DFT-r2SCAN run on BaGe7As3P9 in P1 finished: calculated density = 4.244 g/cm^3, mean nearest-neighbour distance = 2.346 Å, a = 8.046 Å, b-axis lattice constant = 8.062 Å, unit cell dimension c = 8.082 Å, average bond length from P to its 3 closest atoms = 2.334 Å
DFT-r2SCAN run on Co4PtNi2 in R3m finished: net magnetic moment μ = 1.31 Bohr magnetons per atom
DFT-PBEsol run on Ga3NP2 in I-4m2, (100) slab, 5.5 Å film finished: VBM depth below vacuum = 4.97 eV
SevenNet-0+D3(BJ) (machine-learned potential) run on Hf2ZrTi2S10 in C2/m, free-standing 2D crystal, 2 layers finished: cleaving energy = 0.46 J/m²
DFT-PBEsol run on NiBi2O6 in Pnnm, neutral Ni interstitial (Ni_i), 36-atom cell, from the pure elements (remark: doubtful) finished: energy of formation = 0.04 eV
DFT-PBEsol run on Hf3Co2Ga4 in P3, neutral antisite Hf on the Ga sublattice (Hf_Ga) (12-fold site), 27-atom cell, from the pure elements finished: energy of formation = 1.05 eV
DFT-HSE06 run on Y3PdZn3Si2 in P31m, neutral Y-site vacancy (V_Y), 27-atom cell, from the pure elements (remark: doubtful: it includes the strain energy of another functional's geometry) finished: energy of formation = 4.01 eV
r2SCAN+rVV10 run on Sc2MnS4 in C2/m, Cu substituting for Mn (Cu_Mn), 1 in 4 (remark: doubtful: it includes the strain energy of another functional's geometry) finished: substitutional energy = 2.40 eV